Simulation summary

* ScPtAl (Pnma), (001) surface, 3.8 Å film: r2SCAN+SOC average DOS within approximately ±0.2 eV of the Fermi level 0.615 states/eV per atom
* PrTlTe2 (R-3m): r²SCAN average DOS within approximately ±0.2 eV of the Fermi level 1.071 states/eV per atom, average electron speed at the Fermi level 1.010 10⁵ m/s, degree of spin polarisation around EF 93.60 %, largest single-site spin moment (m_max) 2.016 μ_B
* HfPtSi2 (Pmn21): PBEsol average DOS within approximately ±0.2 eV of the Fermi level 0.281 states/eV per atom
* SrFe2ZrO6 (Pmn2_1), (110)-oriented surface, 8.8 Å thick: WC (remark: not the ground state) average DOS within approximately ±0.2 eV of the Fermi level 0.348 states/eV per atom, degree of spin polarisation around EF -88.18 %, largest single-site spin moment (m_max) 3.818 μ_B
* InBiS2 (C2/m), (010)-oriented surface, 9.3 Å thick: PBEsol average DOS within approximately ±0.2 eV of the Fermi level 0.197 states/eV per atom
* PtSi, slab model of the (100) surface, approximately 8 Å thick: rev-vdW-DF2 average DOS within approximately ±0.2 eV of the Fermi level 0.362 states/eV per atom
* Zr3Zn4In2 (C2/m): r2SCAN+D3(BJ)-ATM average DOS within approximately ±0.2 eV of the Fermi level 0.399 states/eV per atom
* Mn2Hg5 (P4/mbm), (100)-oriented surface, 14.6 Å thick: HSE06 average DOS within approximately ±0.2 eV of the Fermi level 0.343 states/eV per atom, degree of spin polarisation around EF -25.38 %, largest single-site spin moment (m_max) 4.526 μ_B
* Au3Ag3Al2 (P-62m): LDA average DOS within approximately ±0.2 eV of the Fermi level 0.242 states/eV per atom
* La3Pd3Ge (Imm2), (010)-oriented surface, 4.3 Å thick: HSE06 average DOS within approximately ±0.2 eV of the Fermi level 0.642 states/eV per atom
* TaMoSe4 (Pmma), two-dimensional crystal, 2L: HSE06+D3(BJ) average DOS within approximately ±0.2 eV of the Fermi level 0.388 states/eV per atom
* In2Sn7 (P-31m), (10-11)-oriented surface, 8.5 Å thick: vdW-DF-cx average DOS within approximately ±0.2 eV of the Fermi level 0.501 states/eV per atom